Simulation summary

compound; symmetry; theory; hyperbolic bandwidth [eV]; average interband ε₂ between 800 and 2500 nm
Sc3Pd4Al4; Immm; r²SCAN; 0.00; 41
tetragonal Zr2NbIr; P4/mmm; r²SCAN; 0.00; 49